Calculated properties

r2SCAN meta-GGA gives a sheet of IrAsI (remark: doubtful) a work function of 4.39 eV.
DFT (PBE) gives a two-dimensional (2D) nanosheet of NbWTe₄ a work function of 4.93 eV.
MS2 predicts that a sheet of TiReSe4 has a work function of 5.40 eV.
DFT (PBEsol) predicts that a two-dimensional (2D) nanosheet of NiNbSe₄ has a work function of 5.12 eV.
DFT (PBE) predicts that a two-dimensional (2D) nanosheet of TaMoS₄ (both in-plane lattice constants changed by +1.5%) has a work function of 6.01 eV.
rev-vdW-DF2 gives a sheet of HfMoS4 (+0.75% biaxial strain in its plane) a work function of 6.37 eV.
optB88-vdW predicts that a two-dimensional (2D) nanosheet of HfSnSe₄ has a work function of 6.09 eV.
DFT (PBE) gives a sheet of ZrSeTe (-1.5% biaxial strain in its plane) (remark: doubtful) a work function of 4.88 eV.